DFT results

r2SCAN predicts that Cu3 Hf1 Rh1 Ti1 (P4mm, no. 99) (in the unit cell of HfTiRhAu3) has a net magnetic moment of 0.11 μB/atom.

SCAN+rVV10 gives TaNb3S8 (Imm2) (at 3 GPa) a volume of 18.2 Å³/atom.

PBEsol gives Cd1 S1 Se1 Sn1 (P2/m, no. 10) (-2.4% (001) biaxial strain) a volume of 22.6 Å³/atom.

r2SCAN predicts that Pb2YNbO6 (C2/m) (+2.4% biaxial strain in the (001) plane, other dimensions held) (remark: doubtful: two programs disagree under PBEsol) has an energy relative to the unstrained cell of 15.38 meV/atom.

PBEsol predicts that Co2 Pb1 Sn3 (Fmm2, no. 42) has a volume of 18.3 Å³/atom.

HSE06+D3(BJ) predicts that C10H5ClO3 (P-1, no. 2) has a calculated smallest direct gap of 3.953 eV.

PBEsol gives Hf1 K2 Li2 Se4 (C2/m, no. 12) a bulk modulus of 34 GPa.

HSE06 predicts that Al1 Mg1 Sc1 Te4 (I-4, no. 82) (-0.5% axial strain in the [110] direction) has a lattice constant c of 12.65 Å, a density of 4.149 g/cm³, a mean distance to the nearest neighbour of 2.679 Å, a shortest distance from Sc to its first shell of neighbours of 2.799 Å, a longest distance from Sc to its first shell of neighbours of 2.801 Å and a mean transverse strain of 0.140 %.

MVS predicts that Mg3Pd4Cd2 (P-3m1) (on the lattice of Mg3Pd4In2) has a density of states within about 0.2 eV of the Fermi level of 0.336 states/eV per atom.

v2-sregTM predicts that C16H20S2 (P-1, no. 2) (remark: doubtful) has a mean electron effective mass of 2.71 m_e.

r²SCAN+D3(BJ) gives C6H14Cl4CoAs2 (P21/c) a density of 2.302 g/cm³, a mean distance to the nearest neighbour of 1.363 Å, a lattice constant a of 9.247 Å, a lattice constant b of 7.394 Å, a lattice constant c of 18.43 Å and a β of the conventional cell of 91.53 °.

PBEsol predicts that BaLaPSe (R3m) has a hole mass (harmonic mean over directions) of 0.528 m_e, a shear modulus (Hill average) of 31.83 GPa, a Young's modulus (Hill average) of 80.14 GPa, an elastic constant C11 of 96.06 GPa and an elastic constant C12 of 30.22 GPa.

BEEF-vdW gives Rb2K2AuBr2Cl (P2/m) (+2.4% biaxial strain in the (001) plane) a volume of 42.1 Å³/atom.

PBEsol predicts that Ni2CoCuIn8 (P422) has a formation energy of -0.08 eV/atom.

HSE06 gives Ag1 Cd1 Y2 (P4/mmm, no. 123) (+1.2% (001) biaxial strain) a calculated band gap of 0.00 eV.

PET-OMAD-S (machine-learned potential) gives B1 Ta1 (Fm-3m, no. 225) (in the unit cell of TaC) a longitudinal speed of sound in a polycrystal of 6.478 km/s, a transverse speed of sound in a polycrystal of 3.791 km/s and an elastic Debye temperature of 563.7 K.